DFT results

According to r²SCAN+rVV10, Sr3SnN in Pm-3m has a bulk modulus B0 of 47 GPa.
At the r²SCAN+rVV10 level, Ca5Sb2Te2 in Cmce shows a bulk modulus B0 of 40 GPa.
According to DFT (r2SCAN), In2O3 in Pbcn has a bulk modulus B0 of 183 GPa. In the lab, In2O3 (cubic, Ia-3) shows a bulk modulus of 194.24 GPa.
At the DFT (r2SCAN) level, La4PdAg3 in Pmm2 shows a bulk modulus B0 of 54 GPa.
According to DFT (r2SCAN), U2Pd2Sn in P4/mbm has a bulk modulus B0 of 96 GPa.
According to r²SCAN+U+rVV10, CsMnCl3 in Pm-3m has a bulk modulus B0 of 38 GPa.
At the DFT (r2SCAN) level, SrMgAg in Pnma shows a bulk modulus B0 of 35 GPa.
According to r²SCAN+rVV10, Sr2CaP2 in Cmc2_1 has a bulk modulus B0 of 41 GPa.